Relaxed structures from a DFT study of C on Ga's site in GaAlAs2 (P-4m2)

They can include metastable forms and reference structures, such as a clean host or a free molecule. Learned potentials proposed many of the starting structures, and made any amorphous part.

A periodic cell (Al12As24CGa11, charge -1), relaxed in r2SCAN with forces of up to 0.10 eV/Å left:
48
Lattice="-4.0142 -8.0284 -5.6691 4.0142 -8.0284 5.6691 -8.0284 4.0142 5.6691" pbc="T T T"
Al -2.06 -10.023 -2.908
Al -5.967 -6.027 -2.906
Al -2.063 -6.031 -2.908
As -6.007 -8.027 -1.459
As -2.007 -8.027 -1.458
As -2.005 -12.026 -1.444
As -6.045 -4.032 -1.449
As -2.009 -4.031 -1.446
Ga -0.001 -12.076 0.02
Ga -3.999 -12.03 0.001
Ga -4.006 -8.043 -0.01
Ga -8.106 -4.022 -0.035
Ga -4.021 -4.021 -0.023
Ga -0.009 -3.982 0.015
As -0.009 -14.188 1.246
As -0.005 -1.872 1.24
As -4.021 -10.038 1.446
As 0.041 -10.022 1.429
As -8.029 -6.025 1.405
As -3.997 -6.028 1.412
As 0.041 -6.03 1.437
As -8.031 -2.016 1.402
As -4.004 -2.015 1.409
Al -1.981 -10.038 2.829
Al -6.014 -6.027 2.822
Al -1.977 -6.023 2.833
Al -6.019 -2.01 2.819
Al -1.946 -1.995 2.763
Al -6.05 -10.081 2.88
Al 2.046 -9.995 2.891
As -6.016 -8.031 4.236
As -1.958 -8.03 4.245
As -6.012 -4.016 4.238
As -1.985 -3.997 4.223
As -6.032 -0.003 4.228
As -6.232 -12.05 4.364
As 2.233 -8.028 4.394
Ga -4.012 0.001 5.639
Ga -3.993 -8.027 5.658
Ga 0.094 -8.016 5.675
Ga -8.024 -4.009 5.673
Ga -3.994 -4.013 5.664
C -8.025 4.009 5.668
As -4.011 -6.025 7.085
As -0.008 -6.004 7.104
As -4.006 -1.998 7.076
Al -2.03 -5.976 8.544
Al -5.97 -2.047 8.562

A periodic cell (Al12As24CGa11, charge -1), relaxed in r2SCAN with forces of up to 0.16 eV/Å left:
48
Lattice="-4.0142 -8.0284 -5.6691 4.0142 -8.0284 5.6691 -8.0284 4.0142 5.6691" pbc="T T T"
Al -5.933 -5.952 -2.865
Al -2.14 -5.974 -2.862
As -6.015 -7.994 -1.469
As -2.001 -11.906 -1.45
As -2.027 -8.005 -1.414
As -6.128 -3.989 -1.399
As -2.018 -4.035 -1.371
Ga -3.998 -12.02 -0.01
Ga -4.045 -8.064 0.019
Ga -0.007 -4.128 0.029
Ga -8.213 -4.031 0.01
Ga -4.067 -4.019 0.002
Ga 0.005 -11.988 0.149
Ga 0.001 -8.122 0.073
As -0.037 -1.9 1.057
As -0.034 -14.143 1.307
As -8.04 -6.043 1.396
As -4.016 -6.035 1.435
As -8.104 -2.013 1.431
As -4.05 -2.017 1.426
As -4.03 -10.062 1.498
As 0.064 -6.09 1.499
As 0.192 -10.017 1.614
Al -10.108 -5.916 2.715
Al -1.965 -1.924 2.704
Al -1.937 -10.02 2.842
Al -6.032 -6.054 2.836
Al -1.984 -6.002 2.843
Al -6.073 -2.049 2.817
Al -6.111 -10.097 2.9
As -6.045 -4.042 4.239
As -1.961 -3.938 4.171
As -6.053 -0.046 4.206
As -6.366 -12.2 4.293
As -6.055 -8.054 4.255
As -1.959 -8.003 4.262
As 2.222 -7.834 4.511
Ga -4.019 -8.052 5.649
Ga -3.994 -3.997 5.609
Ga -4.026 -0.001 5.603
Ga 0.046 -8.01 5.737
As -3.949 -6.01 7.019
As -4.01 -1.997 7.047
As 0.038 -5.986 7.112
Al -1.986 -6.062 8.452
Al -5.927 -1.932 8.569
Al -5.489 -5.888 8.942
C -4.172 -5.026 10.513
